{"formula": "layered hexagonal (held flat) AlN with Ga on 12.5% of the cation sites and Lu on 12.5% of the cation sites", "case": "stress-free, one quasi-random Al36Ga6Lu6N48 cell", "xc": "HSE06 on r2SCAN+rVV10 geometries", "remark": "not checked against measurements", "VBM position with the wurtzite VBM as zero, anion-aligned [eV]": 1.13, "conduction band edge position relative to the wurtzite conduction band edge, aligned at the anions [eV]": 0.16}
{"formula": "Ga vacancy near the Al2O3/As-terminated In0.5Ga0.5As(001) interface", "case": "5.4 Å into the In0.5Ga0.5As from its upper (001) interface with Al2O3, arsenic-terminated (interface 1)", "xc": "TASK", "remark": "one site in one model; a metastable level in HSE06; the defect moves or rebonds away from this site; the same calculation in HSE06 missed its lab check", "thermodynamic charge-state transition energy (+1/0) from the valence band top of In0.5Ga0.5As [eV]": 0.80, "thermodynamic charge-state transition energy (0/-1) from the valence band top of In0.5Ga0.5As [eV]": 0.23}
{"formula": "clean (111) surface of copper", "case": "surface Cu atom (bonded to 9 Cu, and to N of the adsorbate; 0.2 Å above the adsorbate-free surface's top heavy atom; one of 2 alike) beside intact adsorbed Sn(NMe2)4, surface coverage 0.67 nm⁻²", "xc": "r2SCAN+rVV10", "remark": "partly dissociated, with a bond stretched by over 18%; at best metastable, as a reacted form is lower", "shortest Cu–Cu bond length [Å]": 2.51, "maximum Cu–Cu bond length [Å]": 2.66, "bond length between surface Cu and adsorbate N [Å]": 2.01}
{"formula": "OH-terminated α-cristobalite SiO2(101) bearing 4.9 single Si–OH groups per square nanometer", "case": "C atom (in C4H12NOSi; bonded to 3 H and C; one of 3 alike) of the adsorbed product of the step O-SiH2(NHtBu)* + OH → O-SiH(NHtBu)(OH)* + H (earlier: SiH2(NHtBu)2 binds at O-H and loses NHtBu as tBuNH2), surface coverage 0.61 nm⁻²", "xc": "r2SCAN ΔSCF on r2SCAN+rVV10 geometries", "remark": "its lab check passed, but had no case like this; the product may have lower forms", "C 1s core ionization energy (relative to the vacuum level of the surface with no adsorbate, calibrated using one experimental peak) [eV]": 290.27}
{"formula": "a-HfO2 dosed with 10.0 HF per nm², starting from the bare surface", "case": "recoil ejection of HF from the surface, COM kick to HF along the outward normal, 1 F-Hf bond to slab, group's F at depth 1.84 Å from topmost atom, A_cell = 1.19 nm², T = 0 K", "xc": "PBEsol on r2SCAN geometries", "remark": "not checked against measurements; a learned potential made the glass", "neutral HF removal energy at frozen geometry [eV]": 1.61}
{"formula": "otherwise H-passivated Si(001)-2×1 surface with rebonded SB steps", "case": "reaction Br* + H* → HBr(g) (recombinative desorption) at the two atoms of the upper terrace's last dimer (Si-Br and Ge-H), lateral cell area of 4.73 nm²", "xc": "HSE06-D3(BJ)//r2SCAN+rVV10", "remark": "r2SCAN+rVV10 missed its lab check on barriers; a lower path may exist; no saddle was found", "ΔE‡ [eV]": 2.72}
{"formula": "Si2H6 adsorbed on Si-terminated Mo3Si(110) precovered with 7.4 Br per nm²", "case": "1.35 nm² cell", "xc": "rev-vdW-DF2", "net Bader charge of the adsorbate [e]": 0.00, "work function change upon adsorption, ΔΦ [eV]": -0.01, "maximum harmonic vibrational wavenumber of the adsorbate [cm^-1]": 2162}
{"formula": "GaAs", "sg": "F-43m", "case": "Si substituting for Ga at the As core of the Lomer edge dislocation, Burgers vector 1/2⟨110⟩, line along ⟨110⟩, glide plane (001), core structure: 5/7 ring, one defect per 16.0 Å of line", "xc": "dielectric-dependent r2SCAN hybrid on r2SCAN geometries", "remark": "the same calculation in r2SCAN missed its lab check in Si; includes the potential of a charged line, which depends on the cell; the crystal between the cell's cores is strongly sheared", "defect–dislocation binding energy for q = +1, positive for attraction [eV]": 0.22}
{"formula": "(110) face of bare molybdenum", "case": "ordered monolayer of the alcohol C10H5F17O (R-OH → RO* + ½ H2, R = 1H,1H,2H,2H-perfluorodecyl), 1-molecule cell, 3.58 molecules/nm²", "xc": "rev-vdW-DF2", "remark": "this kind of calculation missed its lab check", "monolayer thickness d between the uppermost atoms of the uncoated substrate and of the molecules, neglecting H [Å]": 14.0}
{"formula": "otherwise clean Si(001)-2×1, strained by +1.5% in its plane", "case": "reaction SiH2Cl* → SiHCl* + H* (decomposition of an adsorbed fragment; the group's H moves to a surface Si atom that is two bonds from its site) at the two atoms of one dimer (Si-SiH2Cl and Si-Cl), 2.44 nm² cell", "xc": "RPBE//r2SCAN+rVV10", "remark": "r2SCAN+rVV10 missed its lab check on barriers; a bare dimer is flat rather than buckled in some state; a ligand bridges two atoms, which the equation doesn't show; a spin crossing wasn't calculated; a state may be no true minimum; its electronic state is in doubt; on this stretched face a flat dimer may be lower; the reference surface relaxed to a lower form", "reverse activation energy [eV]": 0.62}
{"formula": "bare (010) β-Ga2O3", "case": "Hf atom (bonded to 4 N, and to 2 O of the surface) of intact adsorbed Hf(NMe2)4, surface coverage 0.73 nm⁻²", "xc": "r2SCAN on r2SCAN+rVV10 geometries", "remark": "the surface is metastable, as it has a lower form; partly dissociated, with a bond stretched by over 18%; a bond of the surface opens", "ground-state Bader charge of Hf [e]": 2.50, "Bader charge on core-ionised Hf, counting the hole's positive charge [e]": 2.49, "Bader electron gain ΔN of the adsorbate in response to core ionization (overestimates the transferred charge)": 0.38}
{"formula": "amorphous multicomponent oxide with In, Ga and Zn cations in a mole ratio of 1:3:6", "case": "O atom (bonded to 2 In and 2 Zn at 2.08 to 2.14 Å), pristine, quenched model 6", "xc": "r2SCAN with semicore states", "remark": "such values missed their lab check; a learned potential made the glass", "¹⁷O quadrupole coupling constant (C_Q) [MHz]": 3.37}
{"formula": "gaseous C2H3F", "case": "name: fluoroethylene", "xc": "binary-encounter-Bethe (BEB) theory on G0W0 levels//ωB97X-D3(BJ)", "remark": "not checked against measurements", "peak position of the electron-impact ionization cross section [eV]": 88}
{"formula": "reaction HfCp2Cl2* + SiH3* → HfCp2Cl* + SiH3Cl* on Si-terminated HfSi(210) (axes b < c < a)", "xc": "RPBE//rev-vdW-DF2", "remark": "only an estimate, as no saddle converged", "barrier height from the separately adsorbed reactants [eV]": 1.55}
{"formula": "amorphous multicomponent oxide with In, Ga and Zn cations in a mole ratio of 2:3:1", "case": "O atom (neighbours Ga at 1.78 Å (which has 4 O), In at 2.05 Å (5 O), In at 2.18 Å (6 O)), pristine structure from quench run 5, 1 eV line broadening, absolute energy scale set by the measured peak of ZnO", "xc": "r2SCAN with a full core hole", "remark": "such values missed their lab check; a learned potential made the glass", "O K-edge absorption threshold (taken at a cross-section of 0.25 Mb) [eV]": 531.96, "O K-edge absorption centroid position in the 528–548 eV window [eV]": 538.50, "energy position of peak 1 of 3 in the O K-edge X-ray absorption near-edge structure [eV]": 533.5, "O K-edge absorption peak energy (2nd of 3 peaks) [eV]": 537.6, "O K-edge XANES peak position (peak 3 of 3) [eV]": 540.1}
{"formula": "GaN", "case": "Li_Ga-Ge_Ga complex, ground-state structure at each charge state q", "xc": "DD-r2SCAN", "remark": "not checked against measurements", "(0/-) charge transition level above the VBM [eV]": 1.09, "pressure coefficient of the (0/-1) transition level relative to the valence band maximum [meV/GPa]": -8, "pressure coefficient of the (0/-1) transition level relative to the conduction band, as depth below the CBM [meV/GPa]": 46}